Calculated properties

The recoil ejection of MoCl5 from the surface of monolayer of MoS2, then modified (added Cl: 8.6 per nm²) (kick along the outward normal to the group MoCl5 as a whole, which has 1 Mo-S bond to the surface and whose Mo lies 1.66 Å below the highest atom, 1.40 nm² cell at 0 K, one trajectory after a recoil of 1.24 eV) was studied in r2SCAN molecular dynamics, where its E_kin,⊥(MoCl5) at t = 810.12 fs equals 0.16 eV and its E_kin,⊥(MoCl5) at t = 958.75 fs equals 0.14 eV.